Ag4Al7 in C2/m was studied in HSE06, where its DOS within ~0.4 eV of EF equals 0.266 states/eV per atom.

the Hf2MnB2 (101) surface in P4/mbm, tetragonal (film thickness 7.3 Å) was studied in r2SCAN, where its magnetization M equals 0.30 μ_B/atom.

In_Al (site 3 of 6) in ordered AlAs0.75Sb0.25 in Cm, monoclinic (substitution level 1/24) was studied in MACE-MPA-0+D3(BJ) (machine-learned potential), where its ΔE_sub equals 0.36 eV.

Within r2SCAN+rVV10, the TiIrGe (010) surface in Pnma, orthorhombic (film thickness 3.9 Å) (remark: doubtful: it includes the strain energy of another functional's geometry) is found to have a specific surface energy of 2.05 J/m^2.

Within PBEsol+D3(BJ), a neutral La vacancy in CaMg2LaAg4 in R-3m (32-atom cell, from the pure elements) (remark: doubtful: it includes the strain energy of another functional's geometry) is found to have an E_f of 2.39 eV.

the In2GaAl2Sb5 (100) surface in I-4m2, tetragonal (film thickness 8.9 Å) was studied in PBEsol+D3, where its ionization potential (IP) equals 4.55 eV.

Within LDA, the (100) surface of AgCd2AlO4 in I-42m (5.1 Å film) is found to have an EA of 5.79 eV.

Within PET-OMat-S (machine-learned potential), Vac_C^{0} in Zr3AlCN in P-3m1, trigonal (36 atoms per supercell, pure elements as reference) is found to have an E_f of 2.37 eV.

Within PBEsol, the TiPtSi2 (100) surface in Pmn2_1, orthorhombic (film thickness 8.0 Å) is found to have a DOS within ~0.2 eV of EF of 0.510 states/eV per atom.

Within rev-vdW-DF2, WRh2 in I41/amd is found to have a DOS within ~0.4 eV of EF of 0.764 states/eV per atom.

the Cd2HgSe2Te (010) surface in Cm, monoclinic (film thickness 11.0 Å) was studied in HSE06, where its computed minimum direct band gap equals 1.653 eV.

Within r2SCAN+D3(BJ), Vac_In^{0} (10-fold site) in Sr2Ag3In6 in P31m, trigonal (33 atoms per supercell, pure elements as reference) (remark: doubtful: it includes the strain energy of another functional's geometry) is found to have an E_f of 1.39 eV.